DFT results

cuprite Cu$_{2}$O, lead incorporated on the copper sublattice; DFT-HSE06; zero phonon line (hole capture at charge 0): 1.35 eV; relaxation energy (hole capture at charge 0): 0.14 eV; mean phonon energy (hole capture at charge 0): 50 meV; classical barrier to nonradiative capture (hole capture at charge 0): 2.68 eV; emission peak if radiative (hole capture at charge 0): 1.21 eV; emission width at 300 K (hole capture at charge 0): 0.23 eV
ordered In$_{0.125}$Al$_{0.875}$N (space group Cm), scandium incorporated on the aluminum sublattice, ordered compound, not a random alloy, Wyckoff site 2a, 4 × N at d$_{avg}$ = 1.91 Å; DD-RSH-CAM; zero phonon line (electron capture at charge +1): 4.83 eV; relaxation energy (electron capture at charge +1): 0.63 eV; mean phonon energy (electron capture at charge +1): 69 meV; lower bound on the Huang Rhys factor (electron capture at charge +1): 9.1; classical barrier to nonradiative capture (electron capture at charge +1): 7.01 eV; emission peak if radiative (electron capture at charge +1): 4.20 eV
rhombohedral BaTiO$_{3}$ (space group R3m), iridium incorporated on the titanium sublattice; r²SCAN with HSE06 band edges (remark: a charge may not be stable); zero phonon line (electron capture at charge 0): 2.02 eV; relaxation energy (electron capture at charge 0): 0.67 eV; mean phonon energy (electron capture at charge 0): 71 meV; lower bound on the Huang Rhys factor (electron capture at charge 0): 9.4; classical barrier to nonradiative capture (electron capture at charge 0): 0.67 eV; emission width at 300 K (electron capture at charge 0): 0.55 eV
cubic ZnTe, niobium incorporated on the zinc sublattice; DD-RSH-CAM; zero phonon line (hole capture at charge 0): 1.57 eV; relaxation energy (hole capture at charge 0): 0.29 eV; mean phonon energy (hole capture at charge 0): 15 meV; lower bound on the Huang Rhys factor (hole capture at charge 0): 19.0; classical barrier to nonradiative capture (hole capture at charge 0): 1.39 eV; emission peak if radiative (hole capture at charge 0): 1.28 eV
α-BeO, rhodium incorporated on the beryllium sublattice; DD-RSH-CAM; zero phonon line (hole capture at charge -1): 6.80 eV; relaxation energy (hole capture at charge -1): 1.09 eV; mean phonon energy (hole capture at charge -1): 109 meV; lower bound on the Huang Rhys factor (hole capture at charge -1): 9.9; classical barrier to nonradiative capture (hole capture at charge -1): 7.53 eV; emission peak if radiative (hole capture at charge -1): 5.72 eV
Si$_{2}$CN$_{4}$ (space group Aea2), cobalt incorporated on the silicon sublattice; DD-RSH-CAM (remark: this method missed its lab check on levels); zero phonon line (electron capture at charge -1): 3.93 eV; relaxation energy (electron capture at charge -1): 0.84 eV; mean phonon energy (electron capture at charge -1): 126 meV; lower bound on the Huang Rhys factor (electron capture at charge -1): 6.7; classical barrier to nonradiative capture (electron capture at charge -1): 2.87 eV; emission peak if radiative (electron capture at charge -1): 3.10 eV
zircon (ZrSiO$_{4}$), strontium incorporated on the zirconium sublattice; DD-RSH-CAM (remark: a charge may not be stable); zero phonon line (electron capture at charge -1): 6.10 eV; relaxation energy (electron capture at charge -1): 1.49 eV; mean phonon energy (electron capture at charge -1): 80 meV; lower bound on the Huang Rhys factor (electron capture at charge -1): 18.6; classical barrier to nonradiative capture (electron capture at charge -1): 3.54 eV; emission peak if radiative (electron capture at charge -1): 4.60 eV
B-Nb$_{2}$O$_{5}$, tungsten interstitial; DD-RSH-CAM (remark: a lower state may be missing; an unsure finite-size correction; the guest may have taken a host atom's site; this method missed its lab check on levels); zero phonon line (hole capture at charge +5): 3.12 eV; relaxation energy (hole capture at charge +5): 1.36 eV; mean phonon energy (hole capture at charge +5): 83 meV; lower bound on the Huang Rhys factor (hole capture at charge +5): 16.4; classical barrier to nonradiative capture (hole capture at charge +5): 0.57 eV; emission peak if radiative (hole capture at charge +5): 1.76 eV
B3 AlSb, calcium incorporated on the aluminum sublattice; r²SCAN+rVV10 with HSE06 band edges (remark: this method missed its lab check on levels); zero phonon line (electron capture at charge 0): 1.37 eV
ordered GeSe$_{0.25}$S$_{0.75}$ (space group P-1), ruthenium incorporated on the germanium sublattice, chemically ordered alloy, 2i site, 3 S neighbors, mean bond length 2.44 Å; r²SCAN+rVV10 with HSE06 band edges (remark: a charge may not be stable); zero phonon line (hole capture at charge -1): 1.01 eV; relaxation energy (hole capture at charge -1): 0.40 eV; mean phonon energy (hole capture at charge -1): 20 meV; lower bound on the Huang Rhys factor (hole capture at charge -1): 20.0; classical barrier to nonradiative capture (hole capture at charge -1): 0.23 eV; emission width at 300 K (hole capture at charge -1): 0.35 eV
Al8SbAs7 (space group F-43m), Cu on Al's site, an ordered alloy, on the 16e site with 3 As + 1 Sb neighbours at a mean 2.49 Å; r²SCAN with HSE06 band edges + a polaron self-interaction correction (remark: this method missed its lab check on levels); zero phonon line (electron capture at charge -1): 0.23 eV; relaxation energy (electron capture at charge -1): 0.11 eV; mean phonon energy (electron capture at charge -1): 37 meV; lower bound on the Huang Rhys factor (electron capture at charge -1): 3.0; classical barrier to nonradiative capture (electron capture at charge -1): 0.03 eV
InAlP2 (space group P-4m2), interstitial Pt; DD-RSH-CAM (remark: a lower state may be missing; this method missed its lab check on levels); zero phonon line (electron capture at charge +1): 1.84 eV; relaxation energy (electron capture at charge +1): 0.39 eV; mean phonon energy (electron capture at charge +1): 25 meV; lower bound on the Huang Rhys factor (electron capture at charge +1): 15.5; classical barrier to nonradiative capture (electron capture at charge +1): 1.35 eV; emission peak if radiative (electron capture at charge +1): 1.45 eV
ordered Mg$_{0.125}$Zn$_{0.875}$Se (space group F-43m), rhodium incorporated on the zinc sublattice, ordered alloy, Wyckoff position 4b, coordinated by 4 Se at an average distance of 2.47 Å; DFT-HSE06; zero phonon line (hole capture at charge -1): 2.03 eV; relaxation energy (hole capture at charge -1): 0.27 eV; mean phonon energy (hole capture at charge -1): 20 meV; lower bound on the Huang Rhys factor (hole capture at charge -1): 13.4; classical barrier to nonradiative capture (hole capture at charge -1): 2.85 eV; emission peak if radiative (hole capture at charge -1): 1.76 eV
cristobalite-like GeSe2 (space group I-42d), Pb on Ge's site; r²SCAN+rVV10 with HSE06 band edges; zero phonon line (hole capture at charge -2): 1.56 eV; relaxation energy (hole capture at charge -2): 0.45 eV; mean phonon energy (hole capture at charge -2): 15 meV; lower bound on the Huang Rhys factor (hole capture at charge -2): 29.5; classical barrier to nonradiative capture (hole capture at charge -2): 0.69 eV; emission width at 300 K (hole capture at charge -2): 0.36 eV
zinc-blende ZnS (space group F-43m), Ir on Zn's site; r²SCAN with HSE06 band edges; zero phonon line (electron capture at charge +1): 2.30 eV; relaxation energy (electron capture at charge +1): 0.30 eV; mean phonon energy (electron capture at charge +1): 32 meV; lower bound on the Huang Rhys factor (electron capture at charge +1): 9.2; classical barrier to nonradiative capture (electron capture at charge +1): 3.36 eV; emission width at 300 K (electron capture at charge +1): 0.31 eV
PbZrO3 (space group Pbam), N on O's site, on the 4f site with 2 Zr neighbours at a mean 2.05 Å; r²SCAN with HSE06 band edges (remark: this method missed its lab check on levels); zero phonon line (electron capture at charge 0): 2.90 eV; relaxation energy (electron capture at charge 0): 0.84 eV; mean phonon energy (electron capture at charge 0): 44 meV; lower bound on the Huang Rhys factor (electron capture at charge 0): 18.9; classical barrier to nonradiative capture (electron capture at charge 0): 1.27 eV; emission width at 300 K (electron capture at charge 0): 0.54 eV
InAl3As4 (space group P-43m), B on As's site, an ordered alloy; DD-RSH-CAM (remark: not converged with the cell's size); zero phonon line (electron capture at charge -1): 1.45 eV; relaxation energy (electron capture at charge -1): 0.24 eV; mean phonon energy (electron capture at charge -1): 39 meV; lower bound on the Huang Rhys factor (electron capture at charge -1): 6.2; classical barrier to nonradiative capture (electron capture at charge -1): 1.51 eV; emission peak if radiative (electron capture at charge -1): 1.20 eV
ordered Ga$_{0.125}$Al$_{0.875}$N (space group Cm), niobium incorporated on the gallium sublattice, ordered phase of the alloy; DD-RSH-CAM; zero phonon line (hole capture at charge +1): 3.21 eV; relaxation energy (hole capture at charge +1): 0.84 eV; mean phonon energy (hole capture at charge +1): 89 meV; lower bound on the Huang Rhys factor (hole capture at charge +1): 9.4; classical barrier to nonradiative capture (hole capture at charge +1): 1.68 eV; emission peak if radiative (hole capture at charge +1): 2.37 eV
rhombohedral Bi$_{2}$Te$_{3}$, ruthenium incorporated on the bismuth sublattice; DFT-HSE06 (remark: this method missed its lab check on levels); zero phonon line (electron capture at charge 0): 0.54 eV; relaxation energy (electron capture at charge 0): 0.10 eV; emission peak if radiative (electron capture at charge 0): 0.44 eV; emission width at 300 K (electron capture at charge 0): 0.17 eV
rhombohedral LaAlO3 (space group R-3c), interstitial Zn; DD-RSH-CAM (remark: a lower state may be missing; this method missed its lab check on levels); zero phonon line (hole capture at charge +1): 5.04 eV; relaxation energy (hole capture at charge +1): 0.93 eV; mean phonon energy (hole capture at charge +1): 58 meV; lower bound on the Huang Rhys factor (hole capture at charge +1): 15.9; classical barrier to nonradiative capture (hole capture at charge +1): 4.57 eV; emission peak if radiative (hole capture at charge +1): 4.12 eV
ferroelectric LiTaO$_{3}$, cadmium incorporated on the lithium sublattice; DD-RSH-CAM (remark: not converged with the cell's size; this method missed its lab check on levels); zero phonon line (hole capture at charge 0): 6.23 eV; relaxation energy (hole capture at charge 0): 0.82 eV; mean phonon energy (hole capture at charge 0): 93 meV; lower bound on the Huang Rhys factor (hole capture at charge 0): 8.8; classical barrier to nonradiative capture (hole capture at charge 0): 8.98 eV; emission peak if radiative (hole capture at charge 0): 5.41 eV
ScAl7N8 (space group Cm), Mn on Sc's site, an ordered alloy; r²SCAN with HSE06 band edges (remark: this method missed its lab check on levels); zero phonon line (hole capture at charge -1): 2.88 eV; relaxation energy (hole capture at charge -1): 0.70 eV; mean phonon energy (hole capture at charge -1): 76 meV; lower bound on the Huang Rhys factor (hole capture at charge -1): 9.3; classical barrier to nonradiative capture (hole capture at charge -1): 1.68 eV; emission width at 300 K (hole capture at charge -1): 0.57 eV
Aurivillius-phase SrBi$_{2}$Ta$_{2}$O$_{9}$ (space group Cmc2$_{1}$), silver incorporated on the bismuth sublattice; r²SCAN with HSE06 band edges; zero phonon line (electron capture at charge 0): 2.03 eV; relaxation energy (electron capture at charge 0): 1.13 eV; mean phonon energy (electron capture at charge 0): 59 meV; lower bound on the Huang Rhys factor (electron capture at charge 0): 19.1; classical barrier to nonradiative capture (electron capture at charge 0): 0.18 eV; emission width at 300 K (electron capture at charge 0): 0.67 eV
ordered Ga$_{0.25}$Al$_{0.75}$P (space group P-43m), carbon incorporated on the gallium sublattice, ordered phase of the alloy; DD-RSH-CAM (remark: a charge may not be stable; this method missed its lab check on levels); zero phonon line (hole capture at charge 0): 1.79 eV; relaxation energy (hole capture at charge 0): 0.17 eV; mean phonon energy (hole capture at charge 0): 49 meV; lower bound on the Huang Rhys factor (hole capture at charge 0): 3.5; classical barrier to nonradiative capture (hole capture at charge 0): 3.78 eV; emission peak if radiative (hole capture at charge 0): 1.62 eV